{"formula": "PtPdCd4", "sg": "P4/mmm", "xc": "PBEsol", "volume per atom [Å³ per atom]": 20.9}
{"formula": "Li4UO5", "sg": "I4/m", "case": "+2.25% biaxial (001) strain at constant perpendicular cell length", "xc": "HSE06", "computed energy band gap [eV]": 4.18}
{"formula": "HfCoGe", "sg": "Pnma", "case": "+2.4% biaxial strain in the (001) plane", "xc": "PBEsol", "volume per atom [Å³ per atom]": 15.0}
{"formula": "Cr4Ga", "sg": "I4/m", "xc": "PBEsol", "avg. NN distance rNN [angstrom]": 2.373, "unit-cell parameter a [angstrom]": 5.420, "lattice constant c [angstrom]": 4.038, "mean Cr-site bond distance (CN = 12) [angstrom]": 2.576}
{"formula": "TaCu", "sg": "Pm-3m", "xc": "LDA", "computed energy band gap [eV]": 0.00}
{"formula": "Cr4AgZnSe8", "sg": "F-43m", "xc": "PBEsol", "density of states N(E) averaged over approximately EF ± 0.4 eV [states/eV per atom]": 0.315, "spin polarization P close to the Fermi level [%]": 74.29, "Voigt–Reuss–Hill shear modulus [GPa]": 21.03, "Hill-averaged Young's modulus [GPa]": 58.00, "single-crystal elastic constant C11 [GPa]": 104.6, "single-crystal elastic constant C12 [GPa]": 67.44}
{"formula": "TaNb2VN4", "sg": "Pmm2", "case": "biaxial ε∥ = +3%, (001) plane", "xc": "r2SCAN+rVV10", "strain energy [meV/atom]": 41.87, "mean biaxial stress (tension positive) [GPa]": 20.90}
{"formula": "Ni3Fe", "sg": "Pmmm", "xc": "HSE06", "net magnetic moment μ [μ_B/atom]": 1.39, "experiment": "Ni3Fe (Cu3Au type, Pm-3m): saturation moment per atom = 1.2 μB (ordered, approximate)"}
{"formula": "ScMnGe", "sg": "Pnma", "xc": "PBEsol", "remark": "not the ground state", "net magnetic moment μ [μ_B/atom]": 0.66}
{"formula": "Ti3VS6Se2", "sg": "P3m1", "case": "in the W3VS6Se2 lattice", "xc": "rVV10", "density of states N(E) averaged over approximately EF ± 0.4 eV [states/eV per atom]": 0.474, "spin polarization P close to the Fermi level [%]": -2.64, "highest spin magnetic moment among all atomic sites [μB]": 0.842}
{"formula": "Nb2MoTe6", "sg": "C2/m", "case": "biaxial ε∥ = -0.5%, (100) plane", "xc": "rev-vdW-DF2", "volume per atom [Å³ per atom]": 26.3}
{"formula": "B4P3As", "sg": "I-42m", "case": "-1% strain applied along the [001] axis", "xc": "HSE06", "computed minimum direct band gap [eV]": 1.913}
{"formula": "Ni7AlGe2", "sg": "I4/mmm", "case": "biaxial ε∥ = +0.75%, (001) plane", "xc": "r2SCAN", "density of states N(E) averaged over approximately EF ± 0.2 eV [states/eV per atom]": 0.410, "strain energy [meV/atom]": 0.653, "mean biaxial stress (tension positive) [GPa]": 1.188}
{"formula": "Nb2TiMoSe8", "sg": "Pmm2", "xc": "rev-vdW-DF2", "formation enthalpy [eV atom⁻¹]": -0.83}
{"formula": "Ir3Au2", "sg": "R-3m", "xc": "BLYP", "density of states N(E) averaged over approximately EF ± 0.2 eV [states/eV per atom]": 1.040}
{"formula": "BaMgAl3", "sg": "I-4m2", "xc": "HISS", "density of states N(E) averaged over approximately EF ± 0.2 eV [states/eV per atom]": 0.274, "Voigt–Reuss–Hill shear modulus [GPa]": 39.73, "Hill-averaged Young's modulus [GPa]": 93.86, "single-crystal elastic constant C11 [GPa]": 86.48, "single-crystal elastic constant C12 [GPa]": 28.47, "single-crystal elastic constant C13 [GPa]": 29.28}
{"formula": "Nb2IrAl3", "sg": "P63/mmc", "xc": "HSE06", "computed energy band gap [eV]": 0.00}
{"formula": "Ag3P11", "sg": "Cm", "case": "under an applied pressure of 3 GPa", "xc": "HSE06", "longest Ag bond length in the first coordination shell [angstrom]": 2.579, "relative volume change [%]": -4.733}
{"formula": "Nd2BiO2", "sg": "I4/mmm", "xc": "PBEsol", "volume per atom [Å³ per atom]": 21.0}
{"formula": "AgAu7CuSn2", "sg": "Cm", "case": "-1.5% strain applied along the [100] axis", "xc": "LDA", "density of states N(E) averaged over approximately EF ± 0.4 eV [states/eV per atom]": 0.314}
{"formula": "CB4Cl6O", "sg": "R3m", "case": "+3% shear, axes [11-20] and [0001]", "xc": "PBEsol+D3(BJ)", "computed energy band gap [eV]": 4.01}
{"formula": "Co3PtNi2", "sg": "P2/m", "case": "+0.75% strain applied along the [010] axis", "xc": "PET-OMat-S (machine-learned potential)", "volume per atom [Å³ per atom]": 11.9}
{"formula": "C3Ge12Si", "sg": "R3m", "xc": "PET-MAD-S 1.6 (machine-learned potential)", "single-crystal elastic constant C44 [GPa]": 43.96, "Poisson's ratio (Voigt–Reuss–Hill average)": 0.260, "hardness (Vickers, empirical estimate) [GPa]": 7.681, "polycrystalline longitudinal elastic wave velocity vl [km s⁻¹]": 5.432, "aggregate shear-wave velocity VS [km s⁻¹]": 3.092, "Debye temperature from elastic constants [K]": 388.6}
{"formula": "Ti2IrSi2", "sg": "P4/mbm", "xc": "PBEsol", "density of states N(E) averaged over approximately EF ± 0.2 eV [states/eV per atom]": 0.519, "Voigt–Reuss–Hill shear modulus [GPa]": 125.0, "Hill-averaged Young's modulus [GPa]": 308.9, "single-crystal elastic constant C11 [GPa]": 393.1, "single-crystal elastic constant C12 [GPa]": 152.5, "single-crystal elastic constant C13 [GPa]": 108.9}